RbCa2TaO5 [Immm]
functional: r²SCAN+D3(BJ)-ATM
static εr: 20.7

barium orthogermanate [Fddd]
functional: PBEsol
static εr: 11.0

Al3Ga2Sb2As3 [Cm]
functional: r2SCAN
static εr: 12.2

KRbH2I4 [I422]
functional: r²SCAN+D3(BJ)-ATM
static εr: 8.9

CdZn3Te4 [R3m], +4.5% uniaxial strain along [11-20], other dimensions held
functional: PBEsol
remark: doubtful
static εr: 12.7

Sr2SeS5 [P1]
functional: PBEsol
remark: doubtful
static εr: 11.5

Mg2Cd2SeS3 [Pmm2]
functional: PBEsol
remark: doubtful
static εr: 24.1

RbYRuH6 [F-43m]
functional: r2SCAN
static εr: 45.4

SrPbZnO2ICl [Cm]
functional: PBEsol
static εr: 15.2

K3AgC4N4 [R3c]
functional: r²SCAN+D3(BJ)-ATM
static εr: 5.5

Ag2CdSiS2Se2 [Fmm2]
functional: PBEsol
remark: doubtful
static εr: 11.1

Lu2C3N6 [R-3c], +1.6% uniaxial strain along [1-100]
functional: r2SCAN
static εr: 8.4